Relaxed structures from a DFT study of the reaction C4H11OSi* + H2 → SiMe3(OMe) + H* at a full inhibitor layer of methoxytrimethylsilane (bound by SiMe3(OMe) → SiC4H11O* + ½ H2; 2.5 per nm²) on bare Ru(0001)

They can include metastable forms and reference structures, such as a clean host or a free molecule. Learned potentials proposed many of the starting structures, and made any amorphous part.

A slab (C16H46O4Ru100Si4), relaxed in r2SCAN+rVV10 with the first 50 atoms held:
170
Lattice="13.485 0 0 -6.7425 11.6784 0 0 0 27.5" pbc="T T F"
Ru 0 1.557 6
Ru 2.697 1.557 6
Ru 5.394 1.557 6
Ru 8.091 1.557 6
Ru 10.788 1.557 6
Ru -1.349 3.893 6
Ru 1.348 3.893 6
Ru 4.045 3.893 6
Ru 6.742 3.893 6
Ru 9.439 3.893 6
Ru -2.697 6.229 6
Ru 0 6.229 6
Ru 2.697 6.229 6
Ru 5.394 6.229 6
Ru 8.091 6.229 6
Ru -4.046 8.564 6
Ru -1.349 8.564 6
Ru 1.348 8.564 6
Ru 4.045 8.564 6
Ru 6.742 8.564 6
Ru -5.394 10.9 6
Ru -2.697 10.9 6
Ru 0 10.9 6
Ru 2.697 10.9 6
Ru 5.394 10.9 6
Ru 1.348 0.779 8.126
Ru 4.045 0.779 8.126
Ru 6.742 0.779 8.126
Ru 9.439 0.779 8.126
Ru 12.136 0.779 8.126
Ru 0 3.114 8.126
Ru 2.697 3.114 8.126
Ru 5.394 3.114 8.126
Ru 8.091 3.114 8.126
Ru 10.788 3.114 8.126
Ru -1.349 5.45 8.126
Ru 1.348 5.45 8.126
Ru 4.045 5.45 8.126
Ru 6.742 5.45 8.126
Ru 9.439 5.45 8.126
Ru -2.697 7.786 8.126
Ru 0 7.786 8.126
Ru 2.697 7.786 8.126
Ru 5.394 7.786 8.126
Ru 8.091 7.786 8.126
Ru -4.046 10.121 8.126
Ru -1.349 10.121 8.126
Ru 1.348 10.121 8.126
Ru 4.045 10.121 8.126
Ru 6.742 10.121 8.126
Ru 8.065 1.547 10.21
Ru 5.396 1.559 10.237
Ru 4.043 3.88 10.238
Ru 6.745 3.895 10.244
Ru 9.443 3.889 10.246
Ru -2.702 6.224 10.227
Ru -0.008 6.233 10.245
Ru 2.694 6.241 10.236
Ru 8.109 6.227 10.204
Ru -5.391 10.911 10.228
Ru 0.017 10.911 10.223
Ru 5.386 10.906 10.243
Ru 0.002 1.551 10.261
Ru 2.704 1.557 10.265
Ru 10.783 1.553 10.27
Ru -1.356 3.9 10.255
Ru 1.351 3.886 10.254
Ru 5.412 6.236 10.251
Ru 6.745 8.547 10.25
Ru -4.048 8.55 10.269
Ru -1.346 8.559 10.257
Ru 1.348 8.556 10.255
Ru 4.044 8.567 10.264
Ru -2.696 10.894 10.26
Ru 2.703 10.913 10.263
Ru 4.062 0.746 12.342
Ru 1.371 0.793 12.28
Ru 12.182 0.762 12.338
Ru -0.005 3.116 12.297
Ru 2.671 3.073 12.304
Ru 8.101 3.119 12.323
Ru 10.779 3.16 12.303
Ru -1.3 5.431 12.341
Ru 1.342 5.442 12.281
Ru 6.708 5.416 12.326
Ru 9.428 5.433 12.301
Ru 4.051 5.466 12.288
Ru -2.677 7.76 12.325
Ru -0.001 7.818 12.347
Ru 2.69 7.82 12.284
Ru 5.351 7.798 12.346
Ru -4.037 10.126 12.301
Ru -1.319 10.133 12.284
Ru 1.368 10.095 12.289
Ru 4.014 10.109 12.295
Ru 6.769 10.109 12.277
Ru 6.732 0.759 12.356
Ru 8.049 7.821 12.39
Ru 9.484 0.764 12.498
Ru 5.332 3.159 12.515
H 9.429 6.979 13.352
H -2.603 9.323 13.37
C 8.025 1.487 13.753
C 5.476 4.758 13.829
H 8.103 2.667 14.048
C -0.049 4.951 14.065
H 1.098 5.134 14.143
H 4.431 5.257 14.079
C 7.732 9.103 14.132
H 7.026 10.014 14.188
O 12.131 0.543 14.536
O 4.364 0.737 14.548
H -0.136 3.923 14.48
H -4.804 9.493 14.54
O -0.14 7.686 14.626
Si 10.44 0.89 14.653
Si 4.684 2.425 14.665
H 2.207 3.02 14.718
O 5.346 7.816 14.682
H 7.772 1.14 14.761
H 5.921 4.804 14.827
H 3.34 7.427 14.821
H 10.801 3.381 14.942
H -0.178 9.725 14.866
H 0.604 0.561 15.096
H 7.946 5.886 15.211
H -2.941 6.187 15.241
C -0.347 0.99 15.425
H -0.253 2.079 15.413
C 3.07 3.106 15.397
Si -0.478 6.207 15.369
Si 6.837 8.108 15.417
C 0.133 8.838 15.428
H -2.787 10.591 15.367
H 2.615 0.08 15.453
C 4.21 7.501 15.484
H 3.325 10.285 15.511
C -3.042 11.641 15.531
C 10.434 2.551 15.563
H 1.205 8.907 15.633
H 3.168 4.159 15.671
H 9.425 2.825 15.883
H 6.842 3.021 15.854
C 3.128 11.283 15.911
C -2.205 6.195 16.046
H 4.349 6.54 15.993
C 7.636 6.544 16.026
C 5.905 2.529 16.119
H 2.056 11.352 16.109
H 4.032 8.283 16.226
H 2.81 2.549 16.306
H 12.915 0.654 16.444
H 1.759 6.211 16.447
H -0.423 8.792 16.37
H 4.029 0.267 16.53
H 6.152 1.528 16.487
H 11.061 2.501 16.46
H 8.52 6.791 16.62
H 5.823 10.014 16.637
H -2.372 5.319 16.677
H 6.95 5.999 16.683
H -2.374 7.086 16.66
C 0.734 6.052 16.791
C 6.481 9.185 16.91
H 3.654 11.394 16.866
H 5.464 3.086 16.951
H 0.684 5.045 17.215
H 7.415 9.611 17.29
H 0.533 6.76 17.599
H 6.015 8.636 17.733

A slab (C16H46O4Ru100Si4), relaxed in r2SCAN+rVV10 with the first 50 atoms held:
170
Lattice="13.485 0 0 -6.7425 11.6784 0 0 0 27.5" pbc="T T F"
Ru 0 1.557 6
Ru 2.697 1.557 6
Ru 5.394 1.557 6
Ru 8.091 1.557 6
Ru 10.788 1.557 6
Ru -1.349 3.893 6
Ru 1.348 3.893 6
Ru 4.045 3.893 6
Ru 6.742 3.893 6
Ru 9.439 3.893 6
Ru -2.697 6.229 6
Ru 0 6.229 6
Ru 2.697 6.229 6
Ru 5.394 6.229 6
Ru 8.091 6.229 6
Ru -4.046 8.564 6
Ru -1.349 8.564 6
Ru 1.348 8.564 6
Ru 4.045 8.564 6
Ru 6.742 8.564 6
Ru -5.394 10.9 6
Ru -2.697 10.9 6
Ru 0 10.9 6
Ru 2.697 10.9 6
Ru 5.394 10.9 6
Ru 1.348 0.779 8.126
Ru 4.045 0.779 8.126
Ru 6.742 0.779 8.126
Ru 9.439 0.779 8.126
Ru 12.136 0.779 8.126
Ru 0 3.114 8.126
Ru 2.697 3.114 8.126
Ru 5.394 3.114 8.126
Ru 8.091 3.114 8.126
Ru 10.788 3.114 8.126
Ru -1.349 5.45 8.126
Ru 1.348 5.45 8.126
Ru 4.045 5.45 8.126
Ru 6.742 5.45 8.126
Ru 9.439 5.45 8.126
Ru -2.697 7.786 8.126
Ru 0 7.786 8.126
Ru 2.697 7.786 8.126
Ru 5.394 7.786 8.126
Ru 8.091 7.786 8.126
Ru -4.046 10.121 8.126
Ru -1.349 10.121 8.126
Ru 1.348 10.121 8.126
Ru 4.045 10.121 8.126
Ru 6.742 10.121 8.126
Ru 8.066 1.548 10.207
Ru 5.392 1.557 10.239
Ru 4.046 3.882 10.241
Ru 6.744 3.892 10.242
Ru -2.701 6.226 10.225
Ru -0.011 6.233 10.246
Ru 2.694 6.232 10.237
Ru 5.413 6.233 10.249
Ru 8.111 6.22 10.192
Ru -5.386 10.905 10.232
Ru 0.002 10.907 10.229
Ru 2.691 10.921 10.249
Ru 0.005 1.548 10.261
Ru 10.783 1.549 10.267
Ru 2.706 1.553 10.269
Ru -1.353 3.903 10.253
Ru 1.353 3.887 10.257
Ru 9.445 3.895 10.256
Ru -4.048 8.552 10.26
Ru -1.349 8.561 10.259
Ru 1.352 8.556 10.254
Ru 4.048 8.566 10.27
Ru 6.752 8.552 10.257
Ru -2.695 10.893 10.263
Ru 5.393 10.904 10.255
Ru 4.062 0.731 12.344
Ru 1.364 0.798 12.285
Ru 12.177 0.788 12.338
Ru 0.002 3.107 12.288
Ru 2.668 3.076 12.307
Ru 8.103 3.118 12.32
Ru 10.783 3.156 12.309
Ru -1.308 5.437 12.344
Ru 1.333 5.442 12.284
Ru 6.722 5.413 12.323
Ru 4.059 5.469 12.293
Ru 9.42 5.46 12.281
Ru -2.684 7.752 12.285
Ru -0.009 7.825 12.348
Ru 2.697 7.788 12.297
Ru 5.38 7.778 12.343
Ru 8.105 7.789 12.338
Ru -4.023 10.075 12.3
Ru -1.33 10.121 12.275
Ru 1.348 10.112 12.295
Ru 4.015 10.102 12.331
Ru 6.782 10.114 12.335
Ru 6.739 0.764 12.352
Ru 9.477 0.787 12.497
Ru 5.333 3.153 12.512
H 2.682 9.324 13.402
H 5.347 9.973 13.433
C 8.013 1.492 13.763
C 5.497 4.752 13.83
H 8.067 2.669 14.053
C -0.077 5.004 14.083
H 4.465 5.265 14.088
C 7.976 9.025 14.101
H 1.069 5.18 14.161
H 7.36 9.995 14.192
O 4.342 0.737 14.545
O 12.113 0.662 14.544
H -0.175 3.989 14.519
H -4.523 9.329 14.507
O 0.051 7.722 14.627
Si 10.431 1.022 14.65
Si 4.678 2.425 14.661
H 2.208 3.064 14.701
O 5.527 7.711 14.659
H 7.763 1.134 14.767
H 10.776 3.547 14.763
H 5.955 4.794 14.823
H 3.555 7.193 14.868
H -2.91 6.802 15.017
H 0.841 9.577 15.014
H 0.561 0.559 15.167
H -0.925 9.473 15.161
H 8.12 5.836 15.265
Si -0.509 6.299 15.345
H -2.902 10.601 15.329
H 2.557 0.147 15.426
C -0.364 1.071 15.446
H -0.186 2.149 15.394
C 10.448 2.745 15.445
C 3.069 3.127 15.386
Si 7.016 8.061 15.376
C 0.016 8.948 15.359
C 4.369 7.584 15.486
C -3.107 11.659 15.509
H 3.068 10.509 15.649
H 3.19 4.177 15.664
H 9.454 3.032 15.797
H 6.832 3.001 15.873
C -2.279 6.511 15.863
H 4.073 8.556 15.885
C 3.117 11.534 16.021
C 5.891 2.508 16.124
C 7.764 6.501 16.056
H 2.791 2.571 16.29
H 11.123 2.758 16.309
H -2.682 5.577 16.264
H 4.562 6.888 16.311
H 8.873 0.125 16.406
H 0.125 8.756 16.431
H 3.971 0.25 16.517
H 12.845 0.796 16.469
H 6.131 1.502 16.479
H 6.015 10.047 16.462
H 7.013 5.967 16.65
H 1.603 6.076 16.626
H -2.356 7.273 16.645
H 8.599 6.731 16.721
C 6.633 9.213 16.806
C 0.54 6.024 16.874
H 3.816 11.565 16.863
H 5.445 3.056 16.96
H 7.562 9.629 17.208
H 0.348 5.024 17.276
H 6.11 8.719 17.628
H 0.339 6.739 17.675

A slab (C16H44O4Ru100Si4), relaxed in r2SCAN+rVV10 with the first 50 atoms held:
168
Lattice="13.485 0 0 -6.7425 11.6784 0 0 0 27.5" pbc="T T F"
Ru 0 1.557 6
Ru 2.697 1.557 6
Ru 5.394 1.557 6
Ru 8.091 1.557 6
Ru 10.788 1.557 6
Ru -1.349 3.893 6
Ru 1.348 3.893 6
Ru 4.045 3.893 6
Ru 6.742 3.893 6
Ru 9.439 3.893 6
Ru -2.697 6.229 6
Ru 0 6.229 6
Ru 2.697 6.229 6
Ru 5.394 6.229 6
Ru 8.091 6.229 6
Ru -4.046 8.564 6
Ru -1.349 8.564 6
Ru 1.348 8.564 6
Ru 4.045 8.564 6
Ru 6.742 8.564 6
Ru -5.394 10.9 6
Ru -2.697 10.9 6
Ru 0 10.9 6
Ru 2.697 10.9 6
Ru 5.394 10.9 6
Ru 1.348 0.779 8.126
Ru 4.045 0.779 8.126
Ru 6.742 0.779 8.126
Ru 9.439 0.779 8.126
Ru 12.136 0.779 8.126
Ru 0 3.114 8.126
Ru 2.697 3.114 8.126
Ru 5.394 3.114 8.126
Ru 8.091 3.114 8.126
Ru 10.788 3.114 8.126
Ru -1.349 5.45 8.126
Ru 1.348 5.45 8.126
Ru 4.045 5.45 8.126
Ru 6.742 5.45 8.126
Ru 9.439 5.45 8.126
Ru -2.697 7.786 8.126
Ru 0 7.786 8.126
Ru 2.697 7.786 8.126
Ru 5.394 7.786 8.126
Ru 8.091 7.786 8.126
Ru -4.046 10.121 8.126
Ru -1.349 10.121 8.126
Ru 1.348 10.121 8.126
Ru 4.045 10.121 8.126
Ru 6.742 10.121 8.126
Ru 8.065 1.547 10.209
Ru 5.394 1.559 10.24
Ru 4.045 3.882 10.241
Ru 6.745 3.893 10.246
Ru -2.7 6.229 10.228
Ru -0.009 6.235 10.248
Ru 2.694 6.24 10.239
Ru 8.108 6.227 10.196
Ru -5.385 10.912 10.23
Ru 0.01 10.908 10.23
Ru 5.385 10.906 10.242
Ru 0.003 1.553 10.261
Ru 2.705 1.555 10.268
Ru 10.783 1.555 10.269
Ru -1.355 3.903 10.256
Ru 1.351 3.888 10.257
Ru 9.444 3.894 10.257
Ru 5.412 6.236 10.253
Ru 6.746 8.547 10.251
Ru -4.049 8.553 10.264
Ru -1.35 8.561 10.263
Ru 1.349 8.555 10.258
Ru 4.045 8.566 10.266
Ru -2.695 10.893 10.26
Ru 2.704 10.914 10.261
Ru 4.064 0.733 12.345
Ru 1.369 0.796 12.282
Ru 12.182 0.761 12.338
Ru -0.003 3.113 12.294
Ru 2.67 3.077 12.307
Ru 8.106 3.116 12.326
Ru 10.777 3.161 12.309
Ru -1.311 5.436 12.348
Ru 1.339 5.444 12.288
Ru 6.721 5.419 12.328
Ru 4.054 5.469 12.295
Ru 9.424 5.456 12.284
Ru -2.693 7.757 12.291
Ru 2.697 7.822 12.288
Ru 5.363 7.804 12.346
Ru 8.087 7.81 12.345
Ru -4.027 10.085 12.301
Ru -1.327 10.125 12.274
Ru 1.369 10.103 12.291
Ru 4.015 10.109 12.296
Ru 6.769 10.114 12.272
Ru 6.737 0.761 12.358
Ru -0.009 7.833 12.352
Ru 9.486 0.763 12.504
Ru 5.331 3.159 12.517
C 8.025 1.482 13.761
C 5.487 4.76 13.83
H 8.099 2.661 14.054
C -0.07 4.981 14.076
H 4.445 5.268 14.083
C 7.871 9.096 14.082
H 1.074 5.167 14.157
H 7.166 10.011 14.154
O 12.142 0.546 14.534
O 4.374 0.728 14.54
H -0.161 3.959 14.501
H -4.663 9.494 14.495
O -0.078 7.716 14.629
Si 10.451 0.896 14.652
Si 4.683 2.418 14.664
H 2.206 3.025 14.714
O 5.453 7.847 14.665
H 7.779 1.134 14.77
H 5.933 4.798 14.828
H 10.824 3.385 14.914
H 3.448 7.473 14.851
H -0.033 9.757 14.855
H 0.619 0.577 15.085
H -2.939 6.604 15.086
H 8.033 5.868 15.199
H -2.745 10.555 15.306
C -0.333 1.008 15.412
H -0.241 2.097 15.383
C 3.067 3.092 15.398
Si -0.516 6.256 15.355
Si 6.964 8.112 15.376
C 0.213 8.861 15.435
H 2.655 0.034 15.475
C 10.452 2.566 15.547
C 4.331 7.546 15.495
H 3.334 10.299 15.53
C -2.999 11.598 15.515
H 3.173 4.139 15.69
H 1.277 8.883 15.685
H 9.444 2.85 15.86
H 6.844 3.005 15.854
C -2.279 6.36 15.924
C 3.15 11.3 15.927
C 7.705 6.528 16.006
H 4.474 6.589 16.009
C 5.901 2.525 16.122
H 2.082 11.378 16.146
H 4.176 8.337 16.233
H 2.8 2.52 16.296
H -2.619 5.412 16.349
H 12.935 0.687 16.436
H 11.079 2.525 16.445
H -0.384 8.849 16.353
H 4.101 0.191 16.514
H 6.136 1.526 16.502
H 1.657 6.106 16.542
H 6.973 5.997 16.624
H 8.564 6.748 16.645
H 5.977 10.041 16.582
H -2.386 7.13 16.695
C 0.607 6.048 16.841
H 5.462 3.095 16.946
C 6.639 9.216 16.858
H 3.695 11.413 16.871
H 7.579 9.648 17.214
H 0.45 5.063 17.291
H 0.432 6.796 17.618
H 6.187 8.682 17.697

A slab (C12H34O3Ru100Si3), relaxed in r2SCAN+rVV10 with the first 50 atoms held:
152
Lattice="13.485 0 0 -6.7425 11.6784 0 0 0 27.5" pbc="T T F"
Ru 0 1.557 6
Ru 2.697 1.557 6
Ru 5.394 1.557 6
Ru 8.091 1.557 6
Ru 10.788 1.557 6
Ru -1.349 3.893 6
Ru 1.348 3.893 6
Ru 4.045 3.893 6
Ru 6.742 3.893 6
Ru 9.439 3.893 6
Ru -2.697 6.229 6
Ru 0 6.229 6
Ru 2.697 6.229 6
Ru 5.394 6.229 6
Ru 8.091 6.229 6
Ru -4.046 8.564 6
Ru -1.349 8.564 6
Ru 1.348 8.564 6
Ru 4.045 8.564 6
Ru 6.742 8.564 6
Ru -5.394 10.9 6
Ru -2.697 10.9 6
Ru 0 10.9 6
Ru 2.697 10.9 6
Ru 5.394 10.9 6
Ru 1.348 0.779 8.126
Ru 4.045 0.779 8.126
Ru 6.742 0.779 8.126
Ru 9.439 0.779 8.126
Ru 12.136 0.779 8.126
Ru 0 3.114 8.126
Ru 2.697 3.114 8.126
Ru 5.394 3.114 8.126
Ru 8.091 3.114 8.126
Ru 10.788 3.114 8.126
Ru -1.349 5.45 8.126
Ru 1.348 5.45 8.126
Ru 4.045 5.45 8.126
Ru 6.742 5.45 8.126
Ru 9.439 5.45 8.126
Ru -2.697 7.786 8.126
Ru 0 7.786 8.126
Ru 2.697 7.786 8.126
Ru 5.394 7.786 8.126
Ru 8.091 7.786 8.126
Ru -4.046 10.121 8.126
Ru -1.349 10.121 8.126
Ru 1.348 10.121 8.126
Ru 4.045 10.121 8.126
Ru 6.742 10.121 8.126
Ru 8.066 1.548 10.21
Ru 5.396 1.56 10.237
Ru 4.044 3.882 10.25
Ru 6.744 3.895 10.246
Ru 9.442 3.89 10.246
Ru -2.699 6.229 10.235
Ru -0.008 6.235 10.246
Ru 2.695 6.242 10.245
Ru 5.408 6.228 10.244
Ru 8.103 6.233 10.212
Ru 6.744 8.562 10.245
Ru -5.39 10.902 10.236
Ru -2.698 10.892 10.246
Ru 0.011 10.906 10.234
Ru 5.392 10.901 10.245
Ru 0.003 1.549 10.262
Ru 10.783 1.55 10.262
Ru 2.703 1.557 10.264
Ru -1.357 3.896 10.255
Ru 1.351 3.886 10.259
Ru -4.045 8.565 10.266
Ru -1.343 8.563 10.255
Ru 1.347 8.555 10.266
Ru 4.041 8.564 10.261
Ru 2.696 10.912 10.26
Ru 4.056 0.727 12.333
Ru 12.187 0.741 12.332
Ru 1.365 0.765 12.282
Ru -0.01 3.117 12.304
Ru 2.666 3.076 12.314
Ru 8.101 3.113 12.324
Ru 10.775 3.15 12.303
Ru -1.308 5.415 12.329
Ru 1.338 5.441 12.284
Ru 6.703 5.438 12.341
Ru 9.432 5.435 12.304
Ru 4.062 5.488 12.318
Ru -2.71 7.794 12.308
Ru 2.714 7.818 12.3
Ru 5.396 7.827 12.296
Ru 8.073 7.781 12.321
Ru -4.058 10.101 12.296
Ru -1.337 10.127 12.272
Ru 1.364 10.096 12.296
Ru 4.041 10.084 12.299
Ru 6.762 10.092 12.281
Ru 6.735 0.761 12.357
Ru -0.019 7.819 12.351
Ru 9.478 0.762 12.49
Ru 5.33 3.162 12.518
H 9.425 7.006 13.374
C 8.025 1.481 13.76
C 5.481 4.768 13.846
H 8.108 2.657 14.055
C -0.069 4.908 14.053
H 4.455 5.29 14.124
H 1.069 5.119 14.151
O 12.078 0.532 14.483
O 4.302 0.695 14.511
H -0.149 3.876 14.472
Si 4.647 2.384 14.648
O -0.282 7.647 14.6
Si 10.401 0.834 14.664
H 2.173 3.024 14.66
H 7.771 1.13 14.767
H 5.959 4.803 14.83
H 10.706 3.321 14.942
H -0.563 9.665 14.884
H -3.19 10.569 15.109
H -6.475 11.304 15.229
H 2.445 0.262 15.335
H -3.03 5.962 15.254
C 3.032 3.089 15.35
Si -0.556 6.155 15.354
C -0.098 8.819 15.402
C -3.254 11.622 15.4
C 13.095 0.468 15.465
H 0.197 1.394 15.461
H 0.97 9.019 15.52
H 3.397 10.207 15.537
C 10.419 2.482 15.591
H 3.15 4.138 15.63
H 6.794 2.937 15.872
C 3.099 11.197 15.892
H 9.446 2.733 16.02
C -2.279 6.064 16.039
H 2.012 11.196 15.999
C 5.849 2.45 16.114
H 2.745 2.531 16.25
H 3.854 0.068 16.426
H 11.144 2.435 16.412
H 1.681 6.308 16.405
H -0.568 8.694 16.382
H 12.651 0.316 16.453
H 6.076 1.437 16.461
H -2.505 6.97 16.61
H -2.37 5.214 16.72
C 0.676 6.064 16.76
H 3.53 11.358 16.886
H 5.401 2.994 16.95
H 0.706 5.049 17.167
H 0.433 6.74 17.583

A slab (C12H34O3Ru100Si3), relaxed in r2SCAN+rVV10 with the first 50 atoms held:
152
Lattice="13.485 0 0 -6.7425 11.6784 0 0 0 27.5" pbc="T T F"
Ru 0 1.557 6
Ru 2.697 1.557 6
Ru 5.394 1.557 6
Ru 8.091 1.557 6
Ru 10.788 1.557 6
Ru -1.348 3.893 6
Ru 1.348 3.893 6
Ru 4.045 3.893 6
Ru 6.742 3.893 6
Ru 9.44 3.893 6
Ru -2.697 6.228 6
Ru 0 6.228 6
Ru 2.697 6.228 6
Ru 5.394 6.228 6
Ru 8.091 6.228 6
Ru -4.045 8.564 6
Ru -1.348 8.564 6
Ru 1.348 8.564 6
Ru 4.045 8.564 6
Ru 6.742 8.564 6
Ru -5.394 10.9 6
Ru -2.697 10.9 6
Ru 0 10.9 6
Ru 2.697 10.9 6
Ru 5.394 10.9 6
Ru 1.348 0.779 8.126
Ru 4.045 0.779 8.126
Ru 6.742 0.779 8.126
Ru 9.44 0.779 8.126
Ru 12.136 0.779 8.126
Ru 0 3.114 8.126
Ru 2.697 3.114 8.126
Ru 5.394 3.114 8.126
Ru 8.091 3.114 8.126
Ru 10.788 3.114 8.126
Ru -1.348 5.45 8.126
Ru 1.348 5.45 8.126
Ru 4.045 5.45 8.126
Ru 6.742 5.45 8.126
Ru 9.44 5.45 8.126
Ru -2.697 7.786 8.126
Ru 0 7.786 8.126
Ru 2.697 7.786 8.126
Ru 5.394 7.786 8.126
Ru 8.091 7.786 8.126
Ru -4.045 10.121 8.126
Ru -1.348 10.121 8.126
Ru 1.348 10.121 8.126
Ru 4.045 10.121 8.126
Ru 6.742 10.121 8.126
Ru 8.064 1.547 10.21
Ru 5.395 1.561 10.241
Ru 4.045 3.882 10.248
Ru 6.744 3.896 10.248
Ru -2.699 6.231 10.227
Ru -0.008 6.234 10.246
Ru 2.693 6.24 10.245
Ru 5.408 6.228 10.244
Ru 8.105 6.231 10.202
Ru -5.389 10.902 10.239
Ru -2.694 10.892 10.245
Ru 0.011 10.908 10.234
Ru 5.388 10.903 10.239
Ru 10.783 1.55 10.264
Ru 0.003 1.552 10.262
Ru 2.703 1.556 10.263
Ru -1.357 3.897 10.255
Ru 1.351 3.887 10.26
Ru 9.441 3.895 10.254
Ru -4.045 8.568 10.264
Ru -1.348 8.559 10.262
Ru 1.347 8.557 10.262
Ru 4.039 8.564 10.258
Ru 6.751 8.56 10.257
Ru 2.696 10.913 10.259
Ru 4.053 0.728 12.335
Ru 12.184 0.744 12.33
Ru 1.365 0.779 12.283
Ru -0.008 3.119 12.304
Ru 2.667 3.077 12.312
Ru 8.104 3.113 12.325
Ru 10.775 3.148 12.305
Ru -1.317 5.424 12.333
Ru 1.336 5.44 12.286
Ru 6.712 5.448 12.346
Ru 4.062 5.486 12.317
Ru 9.432 5.451 12.281
Ru 8.091 7.748 12.322
Ru -2.714 7.772 12.288
Ru 2.718 7.82 12.295
Ru 5.385 7.824 12.294
Ru -4.037 10.095 12.316
Ru -1.333 10.12 12.276
Ru 1.364 10.099 12.295
Ru 4.04 10.084 12.296
Ru 6.741 10.098 12.3
Ru 6.732 0.762 12.36
Ru -0.014 7.82 12.35
Ru 9.476 0.76 12.493
Ru 5.33 3.163 12.519
H 8.086 9.316 13.384
C 8.025 1.484 13.761
C 5.487 4.772 13.842
H 8.105 2.662 14.056
C -0.092 4.93 14.059
H 4.461 5.304 14.116
H 1.038 5.163 14.17
O 12.078 0.504 14.484
O 4.286 0.706 14.517
H -0.166 3.905 14.49
O -0.105 7.647 14.604
Si 10.408 0.85 14.662
Si 4.647 2.392 14.65
H 2.18 3.056 14.675
H 7.77 1.135 14.767
H 5.953 4.802 14.832
H 10.716 3.35 14.873
H -3.068 6.522 14.988
H 0.864 9.396 15.067
H -0.914 9.485 15.119
H -3.26 10.606 15.129
H 2.415 0.331 15.339
Si -0.621 6.202 15.322
H -6.448 11.369 15.264
H 0.179 1.465 15.403
C 3.043 3.116 15.359
C -0.044 8.862 15.357
C -3.294 11.663 15.411
C 13.103 0.525 15.461
C 10.451 2.522 15.548
H 3.176 4.167 15.623
H 3.308 10.247 15.572
C -2.403 6.314 15.831
H 6.791 2.951 15.879
C 3.098 11.258 15.932
H 9.487 2.778 15.995
C 5.854 2.444 16.113
H 2.024 11.329 16.121
H 2.756 2.574 16.268
H -2.73 5.378 16.293
H 3.813 0.109 16.436
H 6.098 1.427 16.435
H 11.197 2.5 16.351
H -0.017 8.647 16.429
H 12.671 0.416 16.46
H 1.485 6.125 16.628
H -2.526 7.109 16.575
C 0.428 5.969 16.856
H 3.608 11.399 16.891
H 5.401 2.961 16.964
H 0.317 4.943 17.219
H 0.151 6.634 17.677
